DFT results

When PdRh₂Te₆ [P3̄1m, #162] is calculated with r²SCAN+rVV10, the shear elastic modulus is 25.4 GPa, the elastic modulus (E) is 67.0 GPa, the Poisson's ratio is 0.32, the theoretical density is 8.23 g/cm^3, the inverse volume compressibility is 57.6 GPa and the universal anisotropy factor A_U is 0.49.

We ran r²SCAN+U on Fe₂ScSnO₆ [P1, #1] and found that its shear elastic modulus is 76.0 GPa, its elastic modulus (E) is 201 GPa, its Poisson's ratio is 0.32, its theoretical density is 5.47 g/cm^3, its inverse volume compressibility is 185 GPa and its universal anisotropy factor A_U is 0.12.